Computed values

We ran r2SCAN meta-GGA on Sc3Ga2InN6 in Amm2, no. 38 (-1% biaxial strain in the (001) plane) and found that its longest distance from N to its first shell of neighbours is 2.264 Å and its strain normal to the (001) plane is 1.044 %.